First-principles data

| Crystal | Space group | System | Method | Remark | Result |
|---|---|---|---|---|---|
| ordered GaP0.5As0.5 | - | (100) slab, ~8 Å slab cut parallel to the {11-20} planes of the hexagonal parent structure | TPSS | - | electron affinity χ 3.72 eV |
| (100)-oriented AlBP2 surface | No. 12 | 11.8 Å thick | DFT-PBEsol | - | WF 5.27 eV |
| SnGeSTe | R3m | - | DFT-PBEsol | - | average volume per atom 24.9 Å³ per atom |
| (110)-oriented ordered PbS0.5Se0.5 surface | No. 123 | 9.0 Å thick | PW91 | doubtful: it includes the strain energy of another functional's geometry | γ_surf 0.21 J m⁻² |
| (001)-oriented monoclinic tricobalt tetraselenide surface | - | 15.8 Å thick | DFT (LDA) | - | density of states at the Fermi energy 0.954 states/eV per atom; degree of spin polarisation around EF 0.27 %; largest on-site spin moment 0.254 μ_B |
| Ti2TaWN4 | P3m1 | O substituting for N (next to 3 Ti and 3 W), 1 in 16 | WC | doubtful: it includes the strain energy of another functional's geometry | substitution energy -0.32 eV |
| Li2TaNbO6 | R3 | Pd substituting for Li (site 1 of 2), 1 in 8 | DFT-PBE | - | net spin magnetisation per cell 1 μ_B; largest on-site spin moment 0.739 μ_B |
| Fe3Ge | - | (111) slab, ~8 Å thick | DFT-PBE | - | net magnetization 1.67 μB/atom |
| (11-20)-oriented Ga2AlP3 surface | No. 156 | 3.8 Å thick | DFT (LDA) | - | electron affinity χ 4.04 eV |
| HgSbS2Cl | Pnma | - | PET-OMat-S+D3(BJ) (machine-learned potential) | - | maximum zone-centre vibrational frequency of the computational cell 336.4 cm-1 |
| thortveitite-type indium disilicate | - | - | PBE+D3(BJ) | - | theoretical smallest direct gap 2.892 eV |
| (11-20)-oriented In2AlNP2 surface | No. 156 | 3.8 Å thick | PET-OMat-S (machine-learned potential) | - | γ_surf 0.51 J m⁻² |
| HfZr2TiN4 | R3m | neutral Zr vacancy (site 1 of 2), 32-atom cell, from the pure elements | PET-OMat-S (machine-learned potential) | - | defect formation enthalpy ΔHf 2.52 eV |
| Ta2S5 | No. 59 | - | DFT-PBEsol | doubtful: the gap is so narrow that the bands may be inverted | reciprocal of the direction-averaged inverse hole effective mass 0.848 m0 |
| (10-10)-oriented Mg6S3Te2Se surface | No. 157 | 12.8 Å thick | DFT (LDA) | - | ionization energy 6.21 eV |
| ordered In0.5Al0.5Sb | No. 156 | neutral Al-on-Sb antisite (AlSb) (site 6 of 6), pure-element reservoirs, 36-atom supercell | PW91 | doubtful: it includes the strain energy of another functional's geometry | defect formation enthalpy ΔHf 1.90 eV |
| Ru4AlGe3 | Im-3m | - | DFT-PBE | - | average volume per atom 13.8 Å³ per atom |
| (001)-oriented dicopper antimonide surface | No. 129 | 12.3 Å thick | WC | doubtful: it includes the strain energy of another functional's geometry | γ_surf 0.67 J m⁻² |
| (100)-oriented FeTeS surface | No. 31 | 9.0 Å thick | DFT-PBE | doubtful | WF 4.81 eV |
| (11-20)-oriented alpha-sodium aluminate surface | - | 7.2 Å thick | DFT-PBEsol | - | ⟨dNN⟩ 1.962 Å; film thickness (nucleus to nucleus) 6.433 Å; minimum interatomic distance 1.765 Å |
| ordered Sc0.25Al0.25Ga0.5N | No. 160 | neutral N vacancy defect (VN) (next to 6 Ga), 32-atom supercell at +0.8% (0001) epitaxial strain | DFT-PBEsol | - | theoretical widest gap in the density of states around EF 0.520 eV; theoretical gap between the highest occupied and lowest unoccupied levels 0.000 eV |
| (110)-oriented TiNbRu2 surface | No. 123 | 8.7 Å thick | DFT-PBEsol | - | WF 4.22 eV |
| HfMoN2 | No. 187 | neutral N vacancy defect (VN), supercell size: 36 atoms | DFT-PBEsol | - | DOS within ~0.4 eV of EF 0.469 states/eV per atom |
| (100)-oriented mercury telluride surface | No. 119 | 11.8 Å thick | DFT (LDA) | - | DOS within ~0.2 eV of EF 0.322 states/eV per atom |